Computed values

Within r2SCAN+rVV10, R3m InGaZnO4(11-20) on Pnnm FeAs2(010) is found to have a work of separation of 0.97 J/m², a shortest distance across of 1.77 Å and an interface dipole of -0.42 eV.
LaGa2 (0001) [P6/mmm]/Ti6O (0001) [P-31c] was studied in r2SCAN+rVV10, where its work of separation equals 3.40 J/m², its shortest distance across equals 2.61 Å and its contact potential equals -0.45 eV.
NiGe (001) [Pnma]/YSb (100) [Fm-3m] was studied in r2SCAN+rVV10, where its work of separation equals 1.20 J/m², its shortest distance across equals 2.59 Å and its contact potential equals 0.45 eV.
PdCu3 (100) [Pm-3m]/BiGaO3 (001) [Pcca] was studied in r2SCAN+rVV10 (remark: this method failed a lab check: work of separation), where its work of separation equals 1.16 J/m².
Within r2SCAN+rVV10, InF3 (10-11) [R-3c]/CuBS2 (101) [I-42d] is found to have a work of separation of 1.24 J/m², a shortest distance across of 1.38 Å and an interface dipole of 1.29 eV.
Sn (100) deposited on Ga2O3 (100) (β-gallia type) was studied in r2SCAN+rVV10 (remark: this method failed a lab check: a work of adhesion's change between two substrates), where its work of separation equals 0.41 J/m², its work of adhesion (at most twice the metal's surface energy) equals 0.41 J/m² and its contact angle equals 108 degrees.
Within r2SCAN+rVV10, Pt2Si (100) [I4/mmm]/CrN (100) [Fm-3m] (remark: this method failed a lab check: work of separation) is found to have a work of separation of 1.76 J/m².
P63/m Si3N4(10-10) on R-3 CaSnF6(11-20) was studied in r2SCAN+rVV10, where its work of separation equals 1.41 J/m², its shortest distance across equals 1.73 Å and its interface dipole equals 2.36 eV.
Within r2SCAN+rVV10, Zn (0001) deposited on trigonal boria-type B2O3 (01−11) (remark: this method failed a lab check: a work of adhesion's change between two substrates) is found to have a work of separation of 0.29 J/m², a work of adhesion (at most twice the metal's surface energy) of 0.29 J/m² and a contact angle of 119 degrees.
Within r2SCAN+rVV10, Cu2ZnGeS4 (001) [I-42m]/4H SiC (11-20) is found to have a work of separation of 1.34 J/m², a shortest distance across of 1.98 Å and an interface dipole of -1.03 eV.
MoS2 (0001) [R3m]/AlN (0001)A [P6_3mc] was studied in r2SCAN+rVV10, where its work of separation equals 0.81 J/m², its shortest distance across equals 2.56 Å and its interface dipole equals 0.54 eV.
Within r2SCAN+rVV10, ThIr5 (10-10) [P6/mmm]/HfZrO4 (101) [P-1] [baddeleyite (-101)] (remark: this method failed a lab check: work of separation) is found to have a work of separation of 2.21 J/m².
RuAl (100) [Pm-3m]/LaMg (100) [Pm-3m] was studied in r2SCAN+rVV10, where its work of separation equals 4.08 J/m², its shortest distance across equals 2.29 Å and its contact potential equals 1.90 eV.
Cr (110) deposited on tugarinovite-type MoO2 (010) was studied in r2SCAN+rVV10, where its work of separation equals 3.16 J/m², its work of adhesion (at most twice the metal's surface energy) equals 3.16 J/m², its contact angle equals 90 degrees and its spacing equals 1.32 Å.
ThN (100) [Fm-3m]/SnO (001) [P4/nmm] was studied in r2SCAN+rVV10 (remark: this method failed a lab check: work of separation), where its work of separation equals 0.93 J/m².
Bi (0001) deposited on TiO2 (001) (brookite type) was studied in r2SCAN+rVV10 (remark: this method failed a lab check: a work of adhesion's change between two substrates), where its work of separation equals 0.33 J/m², its work of adhesion (at most twice the metal's surface energy) equals 0.33 J/m² and its contact angle equals 86 degrees.
R-3m PtCoO2(01-12) on Amm2 BaTiO3(010) was studied in r2SCAN+rVV10 (remark: this method failed a lab check: work of separation), where its work of separation equals 0.90 J/m².
NbN (10-11) [P-6m2]/HfTe5 (010) [Cmcm] was studied in r2SCAN+rVV10, where its work of separation equals 1.61 J/m², its shortest distance across equals 2.70 Å and its contact potential equals -1.15 eV.
Within r2SCAN+rVV10, C2/c Y2SiO5(20-1) on C2/m ZnV2O6(10-1) is found to have a work of separation of 1.24 J/m², a shortest distance across of 1.77 Å and an interface dipole of -1.00 eV.
Within r2SCAN+rVV10, Pm-3m Ni3Ge(110) on Pnma GeSe(100) (remark: this method failed a lab check: work of separation) is found to have a work of separation of 2.71 J/m².
Within r2SCAN+rVV10, Cu3Al (100) [Pmmn]/GdGaO3 (110) [Pnma] (remark: this method failed a lab check: work of separation) is found to have a work of separation of 1.66 J/m².
Within r2SCAN+rVV10, TiN (001) deposited on B-ended CuAl2-type W2B (001) is found to have a work of separation of 2.15 J/m², a work of adhesion (at most twice the metal's surface energy) of 2.15 J/m², a contact angle of 78 degrees and a spacing of 1.38 Å.
Pb (111) deposited on Si-ended 312 MAX-type Ti3SiC2 (0001) was studied in r2SCAN+rVV10, where its work of separation equals 1.28 J/m², its work of adhesion (at most twice the metal's surface energy) equals 0.93 J/m², its contact angle equals 0 degrees and its spacing equals 2.53 Å.
Within r2SCAN+rVV10, CoSn (0001) [P6/mmm]/WSi2 (110) [I4/mmm] is found to have a work of separation of 4.50 J/m², a shortest distance across of 2.33 Å and a contact potential of 0.41 eV.